Simulation summary

We ran ωB97M-V//ωB97X-D3(BJ) on gaseous Hf(NMe2)(OH) (name: (dimethylamido)(hydroxo)hafnium) and found that its hafnium 5d content of the orbital containing the added electron in the relaxed negative ion is 88 %, its contribution from outside the free atoms' occupied shells to the extra electron's orbital in the optimised anion is 11 % and its RMS radius of the excess-electron orbital in the relaxed anion is 1.8 Å.
When gaseous Hf(NCO)3 (name: tris(isocyanato)hafnium) is calculated with ωB97M-V//ωB97X-D3(BJ), the hafnium 5d content of the orbital containing the added electron in the relaxed negative ion is 50 %, the hafnium 6s content of the orbital containing the added electron in the relaxed negative ion is 44 %, the contribution from outside the free atoms' occupied shells to the extra electron's orbital in the optimised anion is 5 % and the RMS radius of the excess-electron orbital in the relaxed anion is 2.0 Å.
We ran ωB97M-V//ωB97X-D3(BJ) on gaseous HfHF2 (name: difluorohydridohafnium) and found that its hafnium 5d content of the orbital containing the added electron in the relaxed negative ion is 48 %, its hafnium 6s content of the orbital containing the added electron in the relaxed negative ion is 44 %, its contribution from outside the free atoms' occupied shells to the extra electron's orbital in the optimised anion is 6 % and its RMS radius of the excess-electron orbital in the relaxed anion is 2.1 Å.
We ran ωB97M-V//ωB97X-D3(BJ) on gaseous HfCl(OH) (name: chloro(hydroxo)hafnium) and found that its hafnium 5d content of the orbital containing the added electron in the relaxed negative ion is 94 %, its contribution from outside the free atoms' occupied shells to the extra electron's orbital in the optimised anion is 6 % and its RMS radius of the excess-electron orbital in the relaxed anion is 1.6 Å.
When gaseous HfEtCl2 (name: dichloro(ethyl)hafnium) is calculated with ωB97M-V//ωB97X-D3(BJ), the hafnium 5d content of the orbital containing the added electron in the relaxed negative ion is 52 %, the hafnium 6s content of the orbital containing the added electron in the relaxed negative ion is 39 %, the contribution from outside the free atoms' occupied shells to the extra electron's orbital in the optimised anion is 6 % and the RMS radius of the excess-electron orbital in the relaxed anion is 2.1 Å.
When gaseous HfF(NMe2) (name: (dimethylamido)fluorohafnium) is calculated with ωB97M-V//ωB97X-D3(BJ), the hafnium 5d content of the orbital containing the added electron in the relaxed negative ion is 91 %, the contribution from outside the free atoms' occupied shells to the extra electron's orbital in the optimised anion is 9 % and the RMS radius of the excess-electron orbital in the relaxed anion is 1.7 Å.